RbMgGaF$_6$ [Imma] was studied in r²SCAN, where its distance to the next valence band equals 0.00 eV.
Within r²SCAN, SrSeO3 [P21/m] is found to have a distance to the next valence band of 0.00 eV.
P$_4$O$_6$S$_4$ [I$\bar{4}$c2] was studied in r²SCAN+rVV10, where its distance to the next valence band equals 0.00 eV.
Within r²SCAN+rVV10, Rb3Sr2CaCl9 [P-3m1] is found to have a distance to the next valence band of 0.00 eV.
Within r²SCAN+rVV10, C$_{17}$H$_{10}$AgF$_5$N$_4$O$_2$ [P$\bar{1}$] is found to have a distance to the next valence band of 0.12 eV.
C$_{14}$H$_{13}$N$_3$O$_4$S$_2$ [P$\bar{1}$] was studied in r²SCAN+rVV10, where its distance to the next valence band equals 0.03 eV.
Within r²SCAN+rVV10, C6H5ClN2O2 [P-1] is found to have a distance to the next valence band of 0.00 eV.
Within r²SCAN, MgHgS$_2$ [Cm] is found to have a distance to the next valence band of 0.01 eV.
Within r²SCAN+rVV10, RbTlSnS$_3$ [Cmcm] is found to have a distance to the next valence band of 0.03 eV.
Within r²SCAN, Na$_6$ZnF$_8$ [Fm$\bar{3}$m] is found to have a distance to the next valence band of 0.00 eV.
YAcO2S [P4mm, no. 99] was studied in r²SCAN, where its distance to the next valence band equals 0.00 eV.
Within r²SCAN+rVV10, NaGaSeS [Cc] is found to have a distance to the next valence band of 0.37 eV.
K$_2$CdBrCl$_3$ [Immm] was studied in r²SCAN+rVV10, where its distance to the next valence band equals 0.15 eV.
KNbBr$_6$ [C2/c] was studied in r²SCAN+rVV10, where its distance to the next valence band equals 0.00 eV.
LiAc(CO$_3$)$_2$ [C2/c] was studied in r²SCAN, where its distance to the next valence band equals 0.00 eV.
Within r²SCAN+rVV10, Cs$_2$KCl$_3$ [P$\bar{3}$m1] is found to have a distance to the next valence band of 0.00 eV.
Ba$_2$As$_6$O$_{11}$ [P$\bar{1}$] was studied in r²SCAN, where its distance to the next valence band equals 0.00 eV.
Within r²SCAN+rVV10, C$_{14}$H$_{16}$O$_2$Pd [C222$_1$] is found to have a distance to the next valence band of 0.00 eV.
CsRb$_2$Cl$_3$ [Immm] was studied in r²SCAN+rVV10, where its distance to the next valence band equals 0.00 eV.
Within r²SCAN+rVV10, AlSCl$_7$ [Pc] is found to have a distance to the next valence band of 0.00 eV.
Within r²SCAN+rVV10, TlHgScBr$_6$ [P312] is found to have a distance to the next valence band of 0.53 eV.
RbLiCeCl6 [P-31c] was studied in r²SCAN+rVV10, where its distance to the next valence band equals 0.00 eV.
Cs$_2$LiGaBi$_2$ [Ibam] was studied in r²SCAN+rVV10, where its distance to the next valence band equals 0.09 eV.
Lu$_2$PdO$_4$ [Cmce] was studied in r²SCAN, where its distance to the next valence band equals 0.00 eV.
Within r²SCAN, NaBa2CuH6 [Fm-3m] is found to have a distance to the next valence band of 1.41 eV.
Rb2AuH [Cmcm] was studied in r²SCAN+rVV10, where its distance to the next valence band equals 1.56 eV.
Na$_2$Al$_2$As$_3$ [P2$_1$/c] was studied in r²SCAN, where its distance to the next valence band equals 0.00 eV.
Within r²SCAN, Ca$_2$RuH$_6$ [Fm$\bar{3}$m] is found to have a distance to the next valence band of 0.00 eV.
Within r²SCAN, Na$_4$InSbO$_6$ [C2] is found to have a distance to the next valence band of 0.00 eV.
LiSrB9O15 [R3c] was studied in r²SCAN, where its distance to the next valence band equals 0.00 eV.
Within r²SCAN, TiTa(PO4)3 [R3c] is found to have a distance to the next valence band of 0.03 eV.
Rb$_2$Hf$_6$O$_{13}$ [C2/m] was studied in r²SCAN, where its distance to the next valence band equals 0.01 eV.